PBEsol gives the rubidium cadmium tin telluride Rb2CdSnTe4 in No. 121 an electron effective mass m* of 0.30 m_e.
TASK predicts that C6H4BCl3N2Se in No. 12 (under an applied pressure of 6 GPa) has an electron effective mass m* of 2.27 m_e.
r²SCAN+rVV10 gives MnPb3O8 in R-3m an electron effective mass m* of 0.16 m_e.
r2SCAN predicts that Mg3HgSe2Te2 in Amm2 has an electron effective mass m* of 0.14 m_e.
MS0 gives the strontium platinum bromide SrPtBr6 in No. 148 an electron effective mass m* of 1.87 m_e.
r2SCAN gives LaYO2Te in No. 107 ((001) in-plane biaxial strain of -1.6%) an electron effective mass m* of 4.03 m_e.
MS0 predicts that CdPbMg2O4 in Pmm2 has an electron effective mass m* of 0.48 m_e.
PBEsol gives Na2InBO4 in I-4 an electron effective mass m* of 0.41 m_e.
LDA predicts that SrO (strontia) in No. 221 (under an applied pressure of 10 GPa) has an electron effective mass m* of 0.45 m_e. Measurements on SrO (Fm-3m) at ambient pressure find an electron mass of 0.77 m_e (polaron, Hall mobility).
LDA predicts that C14H12N2O4 in P-1 (remark: doubtful) has an electron effective mass m* of 2.98 m_e.
PBEsol predicts that Cs5AuO2S in No. 123 has an electron effective mass m* of 0.95 m_e.
r2SCAN predicts that the lead mercury sulfide Pb4HgS5 in No. 166 (remark: doubtful) has an electron effective mass m* of 0.25 m_e.